At the r2SCAN+rVV10 level, adsorbed N2O on a dried amorphous SiO2 surface having strained, exposed Si atoms and 1.4 free OH groups per nm² (adsorbed without dissociation, 0.69/nm²) (remark: one small patch, and a learned potential made the glass; the surface is metastable, as it has a lower form) shows a minimum non-bonding separation of adsorbate O from surface Si of 3.20 Å, a largest Δr(N–N) upon adsorption of -0.003 Å and a maximum adsorption-induced N–O bond length change of 0.001 Å.